First-principles data

formula & symmetry & case & functional & result \\
\hline
KIO2F2 & Pca21 & (100) surface, 4.1 Å film & r²SCAN & EA 2.60 eV \\
Hf$_3$Zr$_2$S$_2$Se$_8$ & - & P$_{Se}$ center (site 4 of 8) in a sheet, 6.25% P doping & GGA-PBEsol & work function Φ 5.78 eV \\